1. α-GaN, Ga vacancy (V<sub>Ga</sub>), charge -2, spin 1/2, about Cs symmetry, nucleus: Ga with 4 N at 1.95 to 1.96 Å, 3.49 Å from the atom with the most spin: DD-PBE0 on HSE06 geometries (remark: the isotropic part lacks core polarization) isotropic hf interaction constant a of ⁶⁹Ga -7.51 MHz, axial hyperfine coupling constant b of ⁶⁹Ga (with A∥ = a + 2b) 0.46 MHz